Simulation summary

RuF2(CO) → RuF2 + CO (gas phase) / ωB97M-V//ωB97X-D3(BJ) (remark: not checked against measurements) / bond cleavage energy at 0 K 0.93 eV
gas-phase dissociation CoCp(CO)(NH3) → CoCp(CO) + NH3 / PBE0-D3(BJ)//ωB97X-D3(BJ) (remark: not checked against measurements; the double hybrid and the other functionals disagree; a ground state's spin is unsure) / bond cleavage energy at 0 K 0.52 eV
the gas-phase dissociation MoO2MeCl → Mo(O)MeCl + O / r²SCAN-D4//ωB97X-D3(BJ) (remark: not checked against measurements) / bond cleavage energy at 0 K 6.71 eV
removal of one oxygen atom from an isolated TiO(OH) molecule to leave Ti(OH) / PBE0-D3(BJ)//ωB97X-D3(BJ) (remark: not checked against measurements; a ground state's spin is unsure) / bond cleavage energy at 0 K 6.67 eV